formula, symmetry, case, method, remark, result
Hf2ZrCrN4, Pmm2, -, r2SCAN meta-GGA, -, "near-Fermi-level density of states (DOS, window half-width ≈ 0.2 eV) 0.353 states/eV per atom; spin polarization around the Fermi energy 14.93 %; largest local magnetic moment (spin contribution) 2.983 μ_B"
CdSnO2, P4/mmm, -, DFT-LDA, -, "near-Fermi-level density of states (DOS, window half-width ≈ 0.2 eV) 0.138 states/eV per atom"
Ba2FeNbO6 (barium iron niobate), "P4/mmm, tetragonal", "-3% biaxial strain in the (110) plane, other dimensions held", AM05, not the ground state, "near-Fermi-level density of states (DOS, window half-width ≈ 0.2 eV) 0.259 states/eV per atom; spin polarization around the Fermi energy -36.59 %; largest local magnetic moment (spin contribution) 2.971 μ_B; ΔE vs. the undeformed cell 24.02 meV per atom; mean in-plane normal stress in the tension-positive convention -10.32 GPa"
LaVZn2, "P4/mmm, tetragonal", -, RPBE, not the ground state; doubtful, "near-Fermi-level density of states (DOS, window half-width ≈ 0.2 eV) 0.932 states/eV per atom"
MnIr2Au, "Pmm2, orthorhombic", on the lattice of MnCo2Au, LDA (VWN), -, "near-Fermi-level density of states (DOS, window half-width ≈ 0.2 eV) 1.057 states/eV per atom; average electron speed at the Fermi level 1.952 10⁵ m/s; spin polarization around the Fermi energy 1.97 %; largest local magnetic moment (spin contribution) 2.798 μ_B"
Zn2VGe2, "Imm2, orthorhombic", -, DFT (PBEsol), "doubtful: the run may have ended in a false, metastable or unconverged electronic or spin state", "near-Fermi-level density of states (DOS, window half-width ≈ 0.2 eV) 0.786 states/eV per atom; spin polarization around the Fermi energy 30.10 %; largest local magnetic moment (spin contribution) 0.950 μ_B"
cubic perovskite SrNbO3, Pm-3m, "+1% biaxial strain in the (001) plane, other dimensions held", WC, -, "near-Fermi-level density of states (DOS, window half-width ≈ 0.2 eV) 0.244 states/eV per atom; ΔE vs. the undeformed cell 3.587 meV per atom; mean in-plane normal stress in the tension-positive convention 4.295 GPa"
V2SSe3, "P3m1, trigonal", -, optB86b-vdW, -, "near-Fermi-level density of states (DOS, window half-width ≈ 0.2 eV) 0.475 states/eV per atom; spin polarization around the Fermi energy -26.20 %; largest local magnetic moment (spin contribution) 0.807 μ_B"